Calculated properties

crystal, symmetry, method, ΔH_f [eV per atom]
IrPd₃Sn₄, Pm, DFT-r2SCAN, -0.4
Cs₃AsSe₄, Pnma, r²SCAN+rVV10, -1.0
AsSBr, P21/c, r²SCAN+rVV10, -0.3
KCaScBr₆, P3̄1c, r²SCAN+rVV10, -2.1
Mg₂NiZn₂, C2/c, DFT-r2SCAN, -0.1
FeCo4Ga5, P4/mmm, DFT-r2SCAN, -0.1
Fe₈Al₃, R3̄m, DFT-r2SCAN, -0.2
Ho₃Mn₃Ga₂Si, P6̄2m, DFT-r2SCAN, -0.6